Calculated properties

B2O5RaSr (P4/nbm)
functional: r2SCAN
misfit strain ε on Ge(001) (optimal simple match with symmetry preserved): 1.4 %

BaCaO4Si (I-4)
functional: r2SCAN
misfit strain ε on Ge(001) (optimal simple match with symmetry preserved): 3.6 %

AlBeMn2 (Fm-3m)
functional: r2SCAN
misfit strain ε on Ge(001) (optimal simple match with symmetry preserved): 2.8 %

Ba2InO3Br (P4/nmm)
functional: r2SCAN
misfit strain ε on Ge(001) (optimal simple match with symmetry preserved): 5.9 %

tetragonal perovskite HfO3Sr
functional: r2SCAN
misfit strain ε on Ge(001) (optimal simple match with symmetry preserved): 1.2 %